First-principles data

compound, space group, functional, result
CdCuTl2Cl6, "I4/m, tetragonal", r²SCAN+U+rVV10, mean Bader charge on thallium atoms 0.78 e; mean Bader charge on copper atoms 1.03 e; mean Bader charge on cadmium atoms 1.22 e; mean Bader charge on chlorine atoms -0.64 e
Pd6La2Si3, "P-62m, hexagonal", r²SCAN, mean Bader charge on lanthanum atoms 1.63 e; mean Bader charge on palladium atoms -0.68 e; mean Bader charge on silicon atoms 0.26 e
Cu4PdLa2Ge3, "P-4m2, tetragonal", r²SCAN, mean Bader charge on lanthanum atoms 1.57 e; mean Bader charge on palladium atoms -0.61 e; mean Bader charge on copper atoms -0.22 e; mean Bader charge on germanium atoms -0.56 e
Au2PdFe, "P4/mmm, tetragonal", r²SCAN, mean Bader charge on iron atoms 0.78 e; mean Bader charge on palladium atoms 0.02 e; mean Bader charge on gold atoms -0.40 e
Ba4Ir3Ag, Pm, r²SCAN, mean Bader charge on barium atoms 1.15 e; mean Bader charge on iridium atoms -1.29 e; mean Bader charge on silver atoms -0.75 e
Ir3NbCa2, "P63/mmc, hexagonal", r²SCAN, mean Bader charge on calcium atoms 1.33 e; mean Bader charge on niobium atoms 1.14 e; mean Bader charge on iridium atoms -1.27 e
Sc3MgZn, Cmcm, r²SCAN, mean Bader charge on magnesium atoms -0.07 e; mean Bader charge on zinc atoms -2.52 e
dimorphite (As4S3), Pnma, r²SCAN+rVV10, mean Bader charge on arsenic atoms 0.44 e; mean Bader charge on sulfur atoms -0.59 e
SnGa4In, "P6/mmm, hexagonal", r²SCAN, mean Bader charge on indium atoms 0.32 e; mean Bader charge on gallium atoms -0.13 e; mean Bader charge on tin atoms 0.20 e
BiGa5Sr5, "P-6m2, hexagonal", r²SCAN, mean Bader charge on strontium atoms 1.26 e; mean Bader charge on gallium atoms -0.84 e; mean Bader charge on bismuth atoms -2.08 e
IrAgO4, "P-1, triclinic", r²SCAN, mean Bader charge on silver atoms 1.10 e; mean Bader charge on iridium atoms 2.25 e; mean Bader charge on oxygen atoms -0.84 e
BaY2F8, I-42m, r²SCAN, mean Bader charge on barium atoms 1.75 e; mean Bader charge on yttrium atoms 2.40 e; mean Bader charge on fluorine atoms -0.82 e